DFT results

* amorphous HfO₂ with 6.7 OH/nm², reaction O-H* + MoCl5 → O-MoCl4* + HCl at a full inhibitor layer of butylphosphonic acid (bound by BuPO3H2 + OH* → PC4H10O3* + H2O; 3.3 per nm²), less one molecule per cell,, 1.19 nm² cell: optB88-vdW//r2SCAN+rVV10 (remark: not checked against measurements; a product has no bond to the surface, and might desorb; one patch of a glass that a learned potential made; the separated products may be too high) E(separated products) − E(separated reactants) -0.95 eV
* neutral Mg atom interacting with a neutral Pt atom in vacuum, lowest electronic state found, relative to the separate atoms: scalar-relativistic ωB97M-V (remark: not checked against measurements) interaction energy ΔE_int at 0.6 Å 762.3 eV, interaction energy ΔE_int at 0.7 Å 449.6 eV, interaction energy ΔE_int at 0.8 Å 276.2 eV